| Compound | Symmetry | Case | Functional | Result |
|---|---|---|---|---|
| Nb₄Ti₃Mo₂ | No. 164 | - | PET-OMAD-S (machine-learned potential) | wavenumber of the lowest-lying optical phonon at the Brillouin zone centre (negative if imaginary) 89.00 1/cm |
| RuRh₂Ag | No. 156 | - | MACE-MPA-0 (machine-learned potential) | wavenumber of the lowest-lying optical phonon at the Brillouin zone centre (negative if imaginary) 60.93 1/cm |
| antifluorite Li₂Te | No. 225 | biaxial ε∥ = -0.5%, (001) plane | r2SCAN+D3(BJ) | wavenumber of the lowest-lying optical phonon at the Brillouin zone centre (negative if imaginary) 269.8 1/cm; average ε∞ 4.614; static refractive index n(0) averaged over directions 2.148; ne − no 0.004 |
| Pt₂Al₃ | No. 139 | in the unit cell of Ru₂Al₃ | HSEsol | wavenumber of the lowest-lying optical phonon at the Brillouin zone centre (negative if imaginary) 84.49 1/cm |
| Mg3Y3Zn2Al | P-62m | - | HSE06 | wavenumber of the lowest-lying optical phonon at the Brillouin zone centre (negative if imaginary) 97.27 1/cm |
| Sn3PbSi2 | Imm2 | +2.4% biaxial strain in the (100) plane | r2SCAN | wavenumber of the lowest-lying optical phonon at the Brillouin zone centre (negative if imaginary) 35.46 1/cm |
| AuGeSb | No. 198 | - | PBEsol | wavenumber of the lowest-lying optical phonon at the Brillouin zone centre (negative if imaginary) 53.52 1/cm |
| RbCdP | No. 194 | - | PET-OMat-S (machine-learned potential) | wavenumber of the lowest-lying optical phonon at the Brillouin zone centre (negative if imaginary) 41.35 1/cm |
| CdNi₂Si₂ | No. 139 | - | PBEsol | wavenumber of the lowest-lying optical phonon at the Brillouin zone centre (negative if imaginary) 85.00 1/cm |
| K₂PbSe₂O₈ | No. 166 | - | PBEsol | wavenumber of the lowest-lying optical phonon at the Brillouin zone centre (negative if imaginary) -29.77 1/cm; average ε∞ 3.316; static refractive index n(0) averaged over directions 1.821; ne − no -0.120 |
| NiAs-type BaO | - | biaxial ε∥ = -2%, (112̄0) plane | HSE06 | wavenumber of the lowest-lying optical phonon at the Brillouin zone centre (negative if imaginary) 81.65 1/cm |
| Mg₂CdZn₂O₅ | No. 166 | - | PBEsol | wavenumber of the lowest-lying optical phonon at the Brillouin zone centre (negative if imaginary) 72.77 1/cm; average ε∞ 4.606; mean phonon thermal conductivity κph at a temperature of 300 K 5.984 W/mK; lattice thermal conductivity perpendicular to the c axis at 300 K 6.739 W/mK; lattice thermal conductivity parallel to c (300 K) 4.475 W/mK; mean κ_lat of the monoisotopic crystal at T = 300 K 6.079 W/mK |